GdIn17As6Se36 (P1) by r2SCAN+rVV10 (remark: the magnetic order is undecided) => net spin moment 0.12 μB/atom
Fe9Zn (Cmmm) by r²SCAN (remark: the magnetic order is undecided) => net spin moment 0.00 μB/atom